DFT results

* PbSnS₂ (lead tin sulfide) (P1̄), neutral point defect S_Sn, 32-atom cell, from the pure elements: DFT-PBEsol (remark: doubtful) defect formation energy 1.4 eV
* Au14AgAl (P4/mmm), neutral Al-on-Au antisite (site 3 of 5), 32-atom cell, from the pure elements: SevenNet-l3i5 (machine-learned potential) defect formation energy -0.9 eV